Calculated properties

NaMgAs(001)/Sr3As4(010); r2SCAN+rVV10 with HSE06 band edges; ΔEv (NaMgAs relative to Sr3As4): 0.0270 eV; ΔEc (NaMgAs relative to Sr3As4): 0.652 eV
YSF(0001)/trigonal La2O3(0001); r2SCAN+rVV10 with HSE06 band edges; ΔEv (YSF relative to La2O3): 0.421 eV; ΔEc (YSF relative to La2O3): -1.32 eV
MgSe2(100)/Ag2O(100); r2SCAN+rVV10 with HSE06 band edges; ΔEv (MgSe2 relative to Ag2O): 0.384 eV; ΔEc (MgSe2 relative to Ag2O): 2.02 eV
Xe(111)/CaMg2As2(0001); r2SCAN+rVV10 with HSE06 band edges; ΔEv (Xe relative to CaMg2As2): -4.88 eV; ΔEc (Xe relative to CaMg2As2): 0.251 eV
R-3c CaCO3(10-14) on P63mc AlN(11-20); r2SCAN+rVV10 with HSE06 band edges; ΔEv (CaCO3 relative to AlN): -1.40 eV; ΔEc (CaCO3 relative to AlN): 0.0931 eV
Fm-3m TmN(100) on P42/mnm TiO2(100); r2SCAN+rVV10 with HSE06 band edges (remark: 4f levels left out); ΔEv (TmN relative to TiO2): 2.88 eV; ΔEc (TmN relative to TiO2): 0.438 eV
GaSb(110)/TiO2(110) [P42/mnm]; r2SCAN+rVV10 with HSE06 band edges; ΔEv (GaSb relative to TiO2): 2.53 eV; ΔEc (GaSb relative to TiO2): -0.228 eV
ScF3(110)/CuBr(110); r2SCAN+rVV10 with HSE06 band edges; ΔEv (ScF3 relative to CuBr): -5.35 eV; ΔEc (ScF3 relative to CuBr): 1.26 eV
CoAsS(010)/SrBi2Ta2O9(100); r2SCAN+rVV10 with HSE06 band edges; ΔEv (CoAsS relative to SrBi2Ta2O9): 2.01 eV; ΔEc (CoAsS relative to SrBi2Ta2O9): 0.0583 eV
MgBr2(0001)/Ge(111); r2SCAN+rVV10 with HSE06 band edges; ΔEv (MgBr2 relative to Ge): -3.42 eV; ΔEc (MgBr2 relative to Ge): 1.37 eV
CdTe(110)/RbNdSe2(10-14); r2SCAN+rVV10 with HSE06 band edges (remark: 4f levels left out); ΔEv (CdTe relative to RbNdSe2): 0.334 eV; ΔEc (CdTe relative to RbNdSe2): -0.883 eV
P3121 Se(10-10) on C2/c Nb2O5(001); r2SCAN+rVV10 with HSE06 band edges; ΔEv (Se relative to Nb2O5): 3.16 eV; ΔEc (Se relative to Nb2O5): 0.629 eV
Sb2Se3(100)/Ba3Nb2O8(01-12); r2SCAN+rVV10 with HSE06 band edges; ΔEv (Sb2Se3 relative to Ba3Nb2O8): 2.36 eV; ΔEc (Sb2Se3 relative to Ba3Nb2O8): -2.49 eV
rhombohedral Al2O3(01-12)/trigonal SiO2(10-11), lattice match 2; r2SCAN+rVV10 with HSE06 band edges; ΔEv (Al2O3 relative to SiO2): 0.903 eV; ΔEc (Al2O3 relative to SiO2): 1.24 eV
Nd2O2Se(0001)/BaSnO3(100); r2SCAN+rVV10 with HSE06 band edges (remark: 4f levels left out); ΔEv (Nd2O2Se relative to BaSnO3): 2.21 eV; ΔEc (Nd2O2Se relative to BaSnO3): 2.61 eV
NaMgF3(010)/HfO2(010) [Pbca]; r2SCAN+rVV10 with HSE06 band edges; ΔEv (NaMgF3 relative to HfO2): -2.72 eV; ΔEc (NaMgF3 relative to HfO2): 0.878 eV